First-principles data

Calculations on K2CrHf2Se6 (space group C2/m) with r²SCAN+rVV10 shifted to the HSE06 gap yield a refractive index n along [100] at λ = 589 nm of 0.77, a refractive index at 589 nm normal to the ab plane of 2.41 and a real part of the refractive index for E ∥ b at 589 nm of 2.66.

Calculations on AuCrF6 (space group R-3) with r²SCAN+U shifted to the HSE06 gap yield a no(589 nm) of 2.73 and a refractive index along the c axis at 589 nm of 3.01.

With r²SCAN+rVV10 shifted to the HSE06 gap, we obtain for RbTlCdO2 (space group C2/m) a refractive index at 589 nm at 31° to the c axis of 2.18, a real part of the refractive index for E ∥ b at 589 nm of 2.32 and a RI at 589 nm (vibration direction 56° from a) of 2.41.

With r²SCAN+rVV10 shifted to the HSE06 gap, we obtain for Li2ZrBr6 (space group P-31m) a no(589 nm) of 2.08 and a refractive index along the c axis at 589 nm of 2.06.

Calculations on C3H3KN10O2 (space group P-1) with r²SCAN+rVV10 shifted to the HSE06 gap yield a RI at 589 nm (vibration direction 53° from a) of 1.46, a n (λ = 589 nm, E at 19° to b) of 1.85 and a refractive index at 589 nm at 22° to the c axis of 2.15.

With r²SCAN+rVV10 shifted to the HSE06 gap, we obtain for LiCaYBr6 (space group P-31c) a no(589 nm) of 1.89 and a refractive index along the c axis at 589 nm of 1.88.

With r²SCAN+rVV10 shifted to the HSE06 gap, we obtain for C8H12N2O6 (space group P21/c) a refractive index along the c axis at 589 nm of 1.57, a real part of the refractive index for E ∥ b at 589 nm of 1.58 and a refractive index at 589 nm normal to the bc plane of 1.63.

Calculations on Na2TiGeS5 (space group Cmc21) with r²SCAN shifted to the HSE06 gap yield a refractive index n along [100] at λ = 589 nm of 2.78, a real part of the refractive index for E ∥ b at 589 nm of 2.63 and a refractive index along the c axis at 589 nm of 2.53.

With r²SCAN shifted to the HSE06 gap, we obtain for PrNdS2F2 (space group P4mm) a no(589 nm) of 2.49 and a refractive index along the c axis at 589 nm of 2.27.

Calculations on Zn2BrCl3 (space group Pmm2) with r²SCAN+rVV10 shifted to the HSE06 gap yield a refractive index n along [100] at λ = 589 nm of 1.82, a real part of the refractive index for E ∥ b at 589 nm of 1.85 and a refractive index along the c axis at 589 nm of 1.84.

Calculations on CsCd(NO2)3 (space group R3) with r²SCAN shifted to the HSE06 gap yield a no(589 nm) of 1.75 and a refractive index along the c axis at 589 nm of 1.74.

With r²SCAN+U+rVV10 shifted to the HSE06 gap, we obtain for Mn(H2PO4)2·2H2O (space group P21/c) a refractive index at 589 nm normal to the bc plane of 1.54, a real part of the refractive index for E ∥ b at 589 nm of 1.58 and a refractive index along the c axis at 589 nm of 1.59.

With r²SCAN+rVV10 shifted to the HSE06 gap, we obtain for FrCaP (space group P4/nmm) a no(589 nm) of 2.73 and a refractive index along the c axis at 589 nm of 2.81.

Calculations on TlIrTeO6 (space group Imma) with r²SCAN shifted to the HSE06 gap yield a refractive index n along [100] at λ = 589 nm of 3.80, a real part of the refractive index for E ∥ b at 589 nm of 2.40 and a refractive index along the c axis at 589 nm of 2.37.

Calculations on AuGaI4 (space group I-4) with r²SCAN shifted to the HSE06 gap+SOC yield a no(589 nm) of 2.44 and a refractive index along the c axis at 589 nm of 2.46.

With r²SCAN shifted to the HSE06 gap, we obtain for Mg2PBr (space group R-3m) a no(589 nm) of 2.61 and a refractive index along the c axis at 589 nm of 2.51.

Calculations on (NH4)2NbOF5 (space group C2/c) with r²SCAN+rVV10 shifted to the HSE06 gap yield a refractive index at 589 nm nearly parallel to a* of 1.53, a real part of the refractive index for E ∥ b at 589 nm of 1.56 and a refractive index at 589 nm at 7° to the c axis of 1.67.

Calculations on KPbSCl (space group R3m) with r²SCAN+rVV10 shifted to the HSE06 gap yield a no(589 nm) of 2.35 and a refractive index along the c axis at 589 nm of 2.18.

With r²SCAN shifted to the HSE06 gap, we obtain for FrRh5S8 (space group C2/m) a refractive index at 589 nm at 19° to the c axis of 4.14, a RI at 589 nm (vibration direction 35° from a) of 4.65 and a real part of the refractive index for E ∥ b at 589 nm of 5.95.

Calculations on Tl2Sc2PaS6 (space group C2/m) with r²SCAN+rVV10 shifted to the HSE06 gap yield a RI at 589 nm (vibration direction 3° from a) of 2.32, a real part of the refractive index for E ∥ b at 589 nm of 2.32 and a refractive index at 589 nm nearly normal to the ab plane of 2.50.

With r²SCAN+rVV10 shifted to the HSE06 gap, we obtain for Pb4O2(SO4)(OH)2 (space group P-1) a refractive index at 589 nm at 14° to the c axis of 2.04, a refractive index at 589 nm nearly parallel to a* of 2.11 and a n (λ = 589 nm, E at 4° to b) of 2.13.

With r²SCAN+rVV10 shifted to the HSE06 gap, we obtain for In2SiF8 (space group C2/m) a refractive index at 589 nm normal to the ab plane of 1.57, a real part of the refractive index for E ∥ b at 589 nm of 1.59 and a refractive index n along [100] at λ = 589 nm of 1.83.

With r²SCAN shifted to the HSE06 gap, we obtain for CaSnO3 (space group R-3) a no(589 nm) of 1.89 and a refractive index along the c axis at 589 nm of 1.85.

With r²SCAN+rVV10 shifted to the HSE06 gap, we obtain for Na2Ni(CN)4·3H2O (space group P-1) a refractive index at 589 nm nearly parallel to a* of 1.52, a n (λ = 589 nm, E at 39° to b) of 1.70 and a refractive index at 589 nm at 38° to the c axis of 1.72.